Computed values

HfZrTiO6 (No. 107)
functional: r²SCAN
formation energy: -3.53 eV per atom

YRu3AlSb (No. 187)
functional: PET-OMat-S (machine-learned potential)
formation energy: -0.29 eV per atom